RbKAlF₅ (Pmmm, No. 47), point defect Sr_K, 1 of 4 replaced; MACE-MPA-0 (machine-learned potential); substitution energy: -0.46 eV
Mn₃Ga₄(101̄1) surface (R3̄m, No. 166), 7.1 Å thick; HISS; electron work function: 4.05 eV
PdNb₂Te₅Se (Cm, No. 8); rVV10; D(E) averaged from about 0.4 eV below to about 0.4 eV above EF: 0.337 states/eV per atom; alloy formation enthalpy from the C2/m parent compounds PdNb₂Se₆ and PdNb₂Te₆: 5.693 meV/atom
IrCo₂(001) surface (C2/m, No. 12), 5.8 Å thick; PBEsol+SOC; calculated band gap: 0.00 eV
NiAu₂Sb₆ (P3̄1m, No. 162), neutral point defect Xeᵢ, 27-atom supercell; PBEsol+DMFT; largest paramagnetic-state d-shell local moment at long times: 0.070 Bohr magnetons; max. d-shell μ_inst: 0.954 Bohr magnetons
CaNi₄Sb₂ (P4₂/mnm, No. 136), neutral point defect v_Ni, 28-atom supercell; SOGGA11; D(E) averaged from about 0.4 eV below to about 0.4 eV above EF: 0.924 states/eV per atom
Y₂Cu₂Ga(100) surface (Immm, No. 71), 8.2 Å thick; hybrid DFT (HSE06); D(E) averaged from about 0.2 eV below to about 0.2 eV above EF: 0.658 states/eV per atom
ordered CoGe₀.₆₂₅Si₀.₃₇₅ (R3, No. 146), neutral point defect Si_Ge (site 3 of 3), 32-atom supercell; DFT-PBEsol; D(E) averaged from about 0.4 eV below to about 0.4 eV above EF: 0.542 states/eV per atom
rhombohedral bismuth selenide, point defect Co_Bi, 1 of 14 replaced; r2SCAN+rVV10; substitution energy: 1.53 eV
MnRh₂Ga (Fm3̄m, No. 225), point defect Cu_Mn, 1 of 8 replaced; DFT (r2SCAN); unit-cell parameter a: 6.012 Å; average distance from the dopant site to its 8 nearest neighbors: 2.580 Å; ΔV_atom/V_atom: -0.428 %
Ag₂SnTe₃(110) surface (Cmc2₁, No. 36), 20.2 Å thick; PET-OMat-S (machine-learned potential); surface formation energy: 0.21 J m-2
GaAl4BP6 (Cm); M05; calculated band gap: 2.58 eV
BaPt₃ (C2/m, No. 12); DFT-PBEsol; D(E) averaged from about 0.4 eV below to about 0.4 eV above EF: 0.562 states/eV per atom
LaPdGa₂Si(100) surface (Imm2, No. 44), 8.4 Å thick; hybrid DFT (HSE06); D(E) averaged from about 0.2 eV below to about 0.2 eV above EF: 0.372 states/eV per atom
Hf₃S₅Te (P3m1, No. 156), point defect As_S (site 3 of 5), 1 of 20 replaced; GAM (remark: doubtful: it includes the strain energy of another functional's geometry); substitution energy: 2.52 eV
CdCo2F6 (P-31m), (10-10) surface, 13.4 Å film; HISS; IP: 8.13 eV
V₃Ru(001) surface (Cmcm, No. 63), 10.4 Å thick; DFT (LDA); D(E) averaged from about 0.2 eV below to about 0.2 eV above EF: 0.998 states/eV per atom
W₃Ag₂(001) surface (C2/m, No. 12), 7.9 Å thick; DFT (r2SCAN); electron work function: 4.33 eV
Ca2PtAs2 (C2/m), (110) surface, 7.9 Å film; hybrid DFT (HSE06); calculated band gap: 0.00 eV
PtAg3Zn4 (P4/mmm), (110) surface, 10.2 Å film; optPBE-vdW; electron work function: 4.75 eV
ZrPt6Cu (P4/mmm), neutral Cu-on-Pt antisite (next to 4 Cu and 8 Pt), 32-atom cell; DFT (r2SCAN); D(E) averaged from about 0.4 eV below to about 0.4 eV above EF: 0.727 states/eV per atom
Cd2Hg2S3Se (Pm), P substituting for Se, 1 in 4; hybrid DFT (HSE06) (remark: doubtful: it includes the strain energy of another functional's geometry); substitution energy: 2.13 eV
NbCo3 (Pmmn); DFT-PBEsol; volume per atom: 11.7 Å³/atom
ScIrCoGa(110) surface (F4̄3m, No. 216), 10.7 Å thick; DFT (LDA) (remark: doubtful); electron work function: 4.21 eV
TaSi₂ (tantalum disilicide) (P3₂12, No. 153), point defect Li_Ta, 1 of 9 replaced; DFT (r2SCAN); unit-cell parameter a: 4.754 Å; lattice parameter c: 6.597 Å; average distance from the dopant site to its 10 nearest neighbors: 2.673 Å; ΔV_atom/V_atom: -0.278 %
BaMn₂PAs (I4mm, No. 107), point defect Ge_As, 1 of 5 replaced; DFT (LDA); spin polarisation near the Fermi level: -24.97 %; total spin magnetic moment of the cell: 17.48 Bohr magnetons; largest local magnetic moment (spin contribution): 1.888 Bohr magnetons
Ti₅Sn₄ (P6₃/mcm, No. 193); HISS; D(E) averaged from about 0.4 eV below to about 0.4 eV above EF: 0.505 states/eV per atom
PdSe (palladium(II) selenide) (P4₂/mmc, No. 131), (101)-oriented surface, 6.3 Å thick; DFT (r2SCAN); calculated smallest valence-to-conduction band gap at the same k-point: 0.551 eV
InGaSe₃ (C2/m, No. 12); PBEsol+D3(BJ) (remark: doubtful: it includes the strain energy of another functional's geometry); formation enthalpy: -0.42 eV atom⁻¹
KCuTe (P6̄m2, No. 187), neutral point defect Kᵢ, 24-atom supercell; hybrid DFT (HSE06); calculated maximum gap around the Fermi energy: 1.099 eV; calculated highest occupied to lowest unoccupied eigenvalue gap: 0.000 eV
Ti2W2AlC3 (P63mc), Ta substituting for Ti (6-fold site), 25% Ta; DFT-PBEsol; D(E) averaged from about 0.4 eV below to about 0.4 eV above EF: 0.336 states/eV per atom
ScHf₂Zn₉, (100) surface slab, approximately 8 Å thick, indexed in the ordered unit cell, with Ag on the outermost Zn sites; DFT-PBEsol; calculated band gap: 0.00 eV